Calculated properties

antipolar Pbca-HfO2 with 3.12% of the host cations replaced by strontium and 6.25% by niobium, 0 GPa, Hf29Nb2SrO64 quasirandom supercell, single configuration; r²SCAN+rVV10; effective coordination of Nb atoms: 6.6; average bond length l_av of Nb: 2.048 Å; effective coordination of Hf atoms: 6.8; average bond length l_av of Hf: 2.133 Å; effective coordination of Sr atoms: 6.9; average bond length l_av of Sr: 2.380 Å
shorted metal-ferroelectric-metal structure of Pca2_1 Hf0.5Zr0.5O2(001) with W(110) as top and bottom electrodes, film of 8 cation layers, cation-ordered alloy, lattice-matched bcc W, sharp interfaces and one domain, cubic fluorite as the P = 0 reference, first metal plane of the top electrode made of Mo, P down, away from the top interface; r²SCAN+rVV10 (remark: not checked against measurements); shift of the electron Schottky barrier at the upper interface relative to the unmodified interface: 0.07 eV
the aqueous cleavage of the In-O bond of [In(OH)3-OSi(OH)3]⁻ (a cluster model of a silicate of In) by H3PO4, 3 further explicit waters, etchant at 1 mol/L, a path on which the metal first binds the new group; ωB97M-V/SMD//B3LYP-D4 (remark: this method missed its lab check; a structure keeps a stray imaginary mode; includes the metal's uptake of water; the metal may hold too few waters; forms with a further bridge, which can be much lower, were left out); Gibbs free energy of the first intermediate (bond intact, new non-water ligand on the metal) relative to the separated reactants at 25 °C: -73.7 kJ/mol
bare GaAs(110) surface, reaction As(CH3)3(g) → As(CH3)2* + CH3* (dissociative adsorption; As(CH3)2 goes to the As atom and CH3 to the Ga atom) at two bonded surface atoms (bare Ga and bare As), 1.35 nm² surface cell; r²SCAN+rVV10; net Bader charge of the reacting Ga atom at the saddle point: 0.88 e; net Bader charge of the reacting C atom at the saddle point: -0.43 e
organosilicate glass (SiCOH) with one methyl group to three Si (modelled as Si30C10O55H30), reaction Si-CH3 + HBr → Si-Br + CH4 of one molecule with one Si-CH3 bond, at one 1.83 Å bond picked as typical, with the attacked Si bonded to 3 O and 1 C, and the leaving C to 3 H and 1 Si at angles of 110°, 110° and 112° to the bond, with the molecule beside it, before it reacts; r²SCAN+rVV10 (remark: the glass is a bond-switching model); distance of the departing carbon atom from the attacked silicon atom: 1.84 Å; Si–Br distance (attacked atom to the molecule's Br): 3.73 Å; distance d(Br–H) between the molecule's Br and the H being transferred: 1.44 Å; C···H distance (leaving atom to transferred atom): 2.87 Å
clean (110) surface of molybdenum, band of the Mo-O stretch of O bonded to C and three Mo (mixed with the skeletal bend at Mo bonded to 10 Mo and O; the lower in wavenumber of 2 such; one mode per cell) at the reacting site before the step OMe* → O* + CH3* (earlier: OMe is adsorbed alone), cell area 1.1 nm²; rev-vdW-DF2 (remark: such values missed their lab check in r2SCAN+rVV10); band position (harmonic approximation): 317 cm^-1
h-BN, Al_B–O_N complex, at the measured lattice, charge +1, atom: N with 2 B at 1.40 to 1.42 Å and 1 Al at 1.74 Å, 1.7 Å from the defect; r2SCAN; ground-state q_Bader(N): -2.25 e; change in N Bader charge relative to the perfect crystal: -0.03 e
amorphous In-Ga oxide (In:Ga = 1:5), Ga atom (with a share of the trapped electrons; neighbours O at 1.95, 2.04 and 2.15 Å; nearest metal Ga at 2.50 Å; 1.75 Å from the defect) at an O vacancy holding one H (charge -1; as H on metal; the missing O was bonded to 3 Ga; nearest metals Ga at 1.8 Å, Ga at 1.8 Å, Ga at 2.0 Å, Ga at 3.3 Å and Ga at 3.6 Å); LAK on r²SCAN geometries (remark: such values missed their lab check; a learned potential made the glass; metals trap two of the electrons, and in HSE06 such forms are almost never as stable as charge +1); ⁷¹Ga QCC (C_Q): -27.0 MHz; EFG tensor asymmetry: 0.49
aminated m-HfO2(001) surface with bridging NH2 and bridging OH coverages of 3.8 and 3.8 nm⁻², respectively, intact adsorbed Hf(NMe2)4, θ = 0.95 nm⁻²; r²SCAN on r²SCAN+rVV10 geometries (remark: the surface is metastable, as it has a lower form; at best metastable, as a reacted form is lower); change in the vacuum energy level from the adsorbate-free to the adsorbate-covered surface: 0.07 eV
non-polar orthorhombic (Pbcn) HfO2 with N on 3.12% of the anion sites and compensating vacancies on 1.56% of the O sites, coherent with the polar phase's (111) plane at +2% biaxial strain, in its own energetically preferred orientation, Hf32O61N2 simulation cell; r²SCAN+rVV10; cell volume per cation: 35.70 Å³; average biaxial film stress σ_f (compressive negative): 2.7 GPa
interstitial O near the interface of amorphous Al2O3 on amorphous InGaZnO4, 1.5 Å into the amorphous InGaZnO4 from interface 2, bonded to 1 Al + 1 O at charge 0, bonded to 1 Al + 2 In at charge -2; r2SCAN (remark: one site in one model; the glass itself may hold the carrier; includes a wider rearrangement of the stack; not converged with the cell's size; the same calculation in HSE06 missed its lab check); defect level (0/-2) above E_V of a-InGaZnO4: 0.54 eV
wurtzite GaN (space group P63mc), B on Ga's site next to Ca on Ga's site, charge -1, Cs symmetry, local vibrational mode: the 4th highest of 8 found about its light atoms, mostly of atoms other than the defect's B; r2SCAN (remark: the structure may be metastable in r2SCAN; may lie within the host's longitudinal optical band); harmonic wavenumber ν̃: 756 cm^-1; harmonic vibrational frequency with one ¹⁴N atom 1.46 Å from the defect's B replaced by ¹⁵N: 750 cm^-1
a single Au adatom at an A step (with a square microfacet) of Os(0001); transition-state theory on r²SCAN+rVV10 (remark: this method missed its lab check on barriers); hop frequency per pathway on the terrace at 25 °C: 3.4e+09 s⁻¹; hop frequency per pathway on the terrace at 100 °C: 1.1e+10 s⁻¹; hop frequency per pathway on the terrace at 250 °C: 3.9e+10 s⁻¹
Nb4N3 (space group I4/mmm); PBEsol on rescaled r²SCAN geometries; E_form: -1.19 eV atom⁻¹
AlN(10-10) fully covered with Al–OH and N–H groups (one adsorbate per top-layer Al or N), band of the O-H stretch of hydrogen-bonded OH bonded to Al (one mode per cell) at the reacting site after the step O-H* + SiMe3(NMe2) → O-SiMe3* + HNMe2, cell area 0.9 nm²; PBEsol (remark: not checked against measurements; the product may have lower forms; rough, from few k-points); sum of the two in-plane components of the infrared intensity per cell: 510 km/mol
otherwise H-covered diamond(001)-2×1, reaction Br* + H* → HBr(g) (recombinative desorption) at the two atoms of one dimer (C-Br and C-H), 1.01 nm² cell; ωB97M-V//r²SCAN+rVV10 (remark: not checked against measurements; the surface rearranged as it relaxed); reaction energy including product desorption: 3.36 eV